DFT results

PdHg2Zn [Pmm2, #25], +1.5% (001) biaxial strain / PBEsol / density of states within about 0.2 eV of the Fermi energy 0.343 states/eV per atom / average of the two in-plane principal stresses (tension taken as positive) 0.786 GPa